Simulation summary

[PBEsol] CoAuCu (P3m1), at 7.5 GPa: volume = 12.8 Å³ per atom
[PBE+D3(BJ)] GaB5N3Sb3 (C2), external pressure of 1.5 GPa: mean electron mass = 0.50 electron masses
[MACE-MPA-0 (machine-learned potential)] TiZrSi2O8 (I-4m2): energy of formation = -3.08 eV per atom
[GLLB-SC] Al2PAs (P3m1), strained +2.4% in shear between [0001] and [1-100] (remark: doubtful): mean electron mass = 0.37 electron masses
[SevenNet-0 (machine-learned potential)] MgAl2S4 (Fd-3m): shear modulus (Hill average) = 32.25 GPa, Young's modulus (Hill average) = 85.08 GPa, elastic constant C11 = 102.2 GPa, elastic constant C12 = 66.39 GPa, elastic constant C44 = 47.77 GPa
[PBEsol] Ti2InN MAX phase: lattice constant a = 3.054 Å, lattice constant c = 13.89 Å, density = 6.645 g/cm³, mean distance to the nearest neighbour = 2.298 Å, shortest distance from N to its first shell of neighbours = 2.079 Å, longest distance from N to its first shell of neighbours = 2.079 Å [measured: a = 3.07, c = 13.97 Å (hexagonal), density = 6.54 g/cm³ (hexagonal, X-ray density)]
[SCAN] B1 zirconium monocarbide: density of states within about 0.2 eV of the Fermi level = 0.131 states/eV per atom
[PET-MAD-S 1.6 (machine-learned potential)] Ga3AlN3P (P3m1), biaxially strained by +0.75% in the (0001) plane: energy relative to the unstrained cell = 1.245 meV/atom, mean in-plane stress, positive in tension = 2.000 GPa
[PBEsol] SiGeSeS3 (P1) (remark: doubtful): hole mass (harmonic mean over directions) = 1.153 m_e
[optB88-vdW] WMo3S6Se2 (P-6m2), +2.25% [11-20] uniaxial strain: calculated smallest direct gap = 0.750 eV
[r2SCAN] germanium monotelluride, 2D sheet: electron affinity = 3.30 eV
[PBE] Zr2Al3C4 (P63/mmc), biaxially strained by -2% in the (11-20) plane: strain normal to the (11-20) plane = 1.089 %
[rigid-ion Morse (force field)] Ba2SnTiO6 (P4/mmm), started as P4/mmm: volume = 13.4 Å³ per atom
[GW (G0W0 from LDA)] t-hafnium dioxide, biaxially strained by -2.4% in the (001) plane: calculated smallest direct gap = 6.588 eV [measured: unstrained HfO2 (phase not stated): smallest direct gap = 5.9 eV]
[rev-vdW-DF2] AlB5N6 (P-62m): hole mass (harmonic mean over directions) = 0.919 m_e
[PBEsol] Mg4HfSnO8 (C2/m): energy of formation = -2.74 eV per atom